4H-silicon carbide, B_C defect (site 2 of 2), on 1 of 16 sublattice sites; r2SCAN meta-GGA (remark: doubtful); ΔE_sub 2.39 eV
HfZr2TaN4 (P-6m2, #187); r2SCAN meta-GGA; DOS near EF (about ±0.4 eV) 0.310 states/eV per atom
As8Te3 (C2/m, #12); HSE03 (remark: doubtful: the average over energy may be far from the value at the Fermi level itself, and can even change the other way); DOS near EF (about ±0.4 eV) 0.153 states/eV per atom
Zr4Ti4Zn4GaSi3 (I222, #23); DFT (PBEsol); mean interatomic distance between silicon and its 12 nearest neighbouring atoms 2.830 Å
V4GaC3 (P6_3/mmc, #194), S_C defect (site 1 of 2), S doping level: 5.56%; r2SCAN meta-GGA; a-axis length 2.945 Å; cell length c 22.52 Å; mean dopant-site bond length (CN = 6) 2.297 Å; relative change in volume per atom 2.271 %
ε-iron monosilicide (P2_13, #198), Cu_Si defect, on 1 of 16 sublattice sites; r2SCAN meta-GGA (remark: doubtful: the cells may be in different spin or electronic states, so their differences needn't come from the stated change); a-axis length 4.458 Å; mean dopant-site bond length (CN = 13) 2.558 Å; relative change in volume per atom 3.825 %
FePd2O6, V_Fe^{0} defect in a sheet, 36-atom simulation cell, with respect to the elemental phases; DFT (PBEsol); defect formation energy 6.71 eV
V3SiC (Pnma); vdW-DF3-opt2; DOS near EF (about ±0.4 eV) 0.639 states/eV per atom
ordered Ge0.75Si0.25C (Cm, #8); DFT (PBEsol); formation energy from the elements 0.66 eV per atom
K3BiO4 (P-1, #2), (1 0 0) surface plane, 12.1 Å thick film; HSE06 hybrid DFT; theoretical Eg 2.82 eV
ZnSi2O5 (Cmcm), (001) surface, 14.6 Å film; r2SCAN meta-GGA; average nearest-neighbor distance 1.697 Å; slab thickness between the outermost nuclei 13.91 Å; closest atom–atom distance 1.566 Å
Au2Zn2Al (Cmc2_1, #36), (1 0 0) surface plane, 8.7 Å thick film; DFT (PBEsol) (remark: doubtful); DOS near EF (about ±0.2 eV) 0.270 states/eV per atom
La2GeBr2 (P-3m1, #164), Br_La^{0} defect, 35 atoms per supercell; HSE06+D3(BJ); theoretical largest gap near EF 0.360 eV; theoretical E_LUMO − E_HOMO 0.360 eV
Sr2CaNbO6 (P2_1/c, #14), Sr_Ca^{0} defect, 40-atom simulation cell, with respect to the elemental phases; DFT (PBEsol); defect formation energy 0.73 eV
Ca2PdPtO6 (P312, #149); EV93; theoretical Eg 1.57 eV
Sb2SSeTe, V_S^{0} defect (site 1 of 2) in a sheet, 20 atoms per supercell; DFT-LDA; conduction band minimum below the vacuum level 4.58 eV
MgCd2SeTe2 (P1), Sb substituting for Se (next to 2 Cd and 2 Mg), 1 in 6; B3LYP; theoretical E_LUMO − E_HOMO 0.876 eV; net magnetic moment of the simulation cell (spin only) 1 μB; maximum local spin moment 0.345 μB
SrAuAs (P-6m2), Hg substituting for Au (site 2 of 2), 1 in 12; r2SCAN meta-GGA; a-axis length 4.487 Å; cell length c 12.90 Å; mean dopant-site bond length (CN = 3) 2.706 Å; relative change in volume per atom 0.687 %
Au2Ga5, (001) film, about 10 Å thick (on the ordered crystal's own axes), with Ag for the outermost Au; DFT-LDA; DOS near EF (about ±0.2 eV) 0.351 states/eV per atom
ordered Hf0.8Zr0.2S1.8Se0.2 (P3m1, #156), V_Hf^{0} defect (site 2 of 4), 60-atom simulation cell, with respect to the elemental phases; r²SCAN+D3(BJ) (remark: doubtful: the cell, or its vacuum, may be too small for this result); defect formation energy 6.90 eV
Ga4Al4Se7S (P3m1), neutral Ga vacancy (site 4 of 4), 48-atom cell, from the pure elements; HSE06+D3(BJ) (remark: doubtful: it includes the strain energy of another functional's geometry); defect formation energy 2.40 eV
LaScC (Pmmn, #59), (0 1 0) surface plane, 9.2 Å thick film; r2SCAN meta-GGA; DOS near EF (about ±0.2 eV) 0.808 states/eV per atom
Rb2KTlI4 (P2/m, #10), Tl_i^{0} defect, 32 atoms per supercell; HSE06 hybrid DFT; maximum displacement of a host atom from its unrelaxed position 1.576 Å
La2NiSn4 (Amm2, #38), (0 1 0) surface plane, 11.3 Å thick film; MACE-MPA-0 (machine-learned potential); surface energy per unit area 0.91 J/m²
AgTlI2 (I4/mcm, #140), V_Tl^{0} defect, 32-atom simulation cell, with respect to the elemental phases; PET-OMat-S (machine-learned potential); defect formation energy 1.03 eV
Ti4RuFe3 (P4/mmm, #123), (1 1 0) surface plane, 8.4 Å thick film; r2SCAN meta-GGA; average nearest-neighbor distance 2.475 Å; slab thickness between the outermost nuclei 6.397 Å; closest atom–atom distance 2.364 Å
Zr5AgIn4 (P4/mmm), (110) surface, 8.8 Å film; optB88-vdW (remark: doubtful: it includes the strain energy of another functional's geometry); surface energy per unit area 1.46 J/m²
Ag2HgGeSe2Te2 (Fmm2, #42), (1 1 0) surface plane, 12.3 Å thick film; HSE06 hybrid DFT (remark: doubtful: the cells may differ in a second way, such as a distortion that only some of them made, so their differences needn't come from the stated change); theoretical Eg 1.29 eV
CaLaCuGa, (110) film, about 10 Å thick; vdW-DF; electron work function 2.26 eV
Pb2CdSnSe4 (R-3m, #166); DD-r²SCANH; theoretical largest gap near EF 0.673 eV; theoretical E_LUMO − E_HOMO 0.673 eV
Sr2ScBiO6 (P21/c), (010) surface, 5.8 Å film; r2SCAN meta-GGA; valence band maximum below the vacuum level 5.26 eV
LaZn5Ga2 (Immm, #71), (1 0 0) surface plane, 10.1 Å thick film; HSE06 hybrid DFT; electron work function 4.14 eV